Formula	Space group	System	Method	Remark	Result
Nb2Co3Cu	Ama2	-	HSE12s	-	calculated E_gap 0.0 eV
perovskite YRuO3 (100)	-	thickness t = 5.8 Å	PBEsol+DMFT	-	largest long-lived d-shell local moment in the paramagnetic state 0.823 Bohr magnetons; largest equal-time local magnetic moment of any d shell 1.559 Bohr magnetons
RuIrCuAl (110)	P4mm	thickness t = 8.1 Å	r²SCAN+D3(BJ)	-	calculated E_gap 0.0 eV
B3PAsSb (010)	Cm	thickness t = 6.8 Å	DFT (r2SCAN)	-	electron affinity (EA) 4.7 eV
VCrCl4I2	C2/m	-	hybrid DFT (HSE06)	not the ground state	magnetic moment per atom 0.6 μB/atom
YScIr6B	F-43m	-	optB88-vdW	doubtful: it includes the strain energy of another functional's geometry	formation energy per atom -0.7 eV/atom
NiGeP3 (010)	Cc	thickness t = 21.1 Å	HISS	-	work function φ 4.7 eV
Rh2Ga5 (001)	C2/c	thickness t = 10.7 Å	DFT (PBEsol)	-	work function φ 4.2 eV
Sc3Rh4Ga	R-3m	neutral point defect Ga_Sc (14-fold site), 32-atom supercell, referenced to the pure elements	DFT (PBEsol)	-	formation enthalpy 0.5 eV
Ti3CN2 (100)	P4/nmm	thickness t = 4.5 Å	HSE12s	doubtful	work function φ 3.4 eV
ordered Sc3AsSe1.5S0.5	C2	-	PET-OMAD-S (machine-learned potential)	-	Voigt–Reuss–Hill shear modulus 51.16 GPa; modulus of elasticity (Hill average) 128.6 GPa; maximum zone-centre vibrational frequency of the computational cell 299.9 cm⁻¹; Sc3AsSe2–Sc3AsS2 mixing energy (Immm endmembers as reference) 1.663 meV atom⁻¹; νH 0.257; longitudinal wave velocity of the polycrystalline aggregate 5.624 km s⁻¹
MoPd4	I4/m	neutral Mo vacancy, 30-atom cell	DFT (r2SCAN)	-	density of states within about 0.4 eV of the Fermi energy 0.861 states/eV per atom
Ba4LaSn3O12	Im-3m	point defect Ge_Sn, substituted fraction x = 1/6	optPBE-vdW	-	density of states within about 0.4 eV of the Fermi energy 0.576 states/eV per atom
Hf4PtPd	P4/mmm	point defect Ti_Hf (next to 9 Hf, 1 Pd and 4 Pt), with 2.78% titanium	DFT (r2SCAN)	-	density of states within about 0.4 eV of the Fermi energy 0.580 states/eV per atom
VRhAs	Pnma	(100) surface, 6.0 Å film	DFT (PBEsol)	-	density of states within about 0.2 eV of the Fermi energy 0.715 states/eV per atom; largest single-site spin moment (m_max) 0.000 Bohr magnetons
Y6AsSe5	C2/m	point defect Cl_Se (site 2 of 3), substituted fraction x = 1/15	PET-MAD-S 1.6 (machine-learned potential)	-	substitutional energy 1.2 eV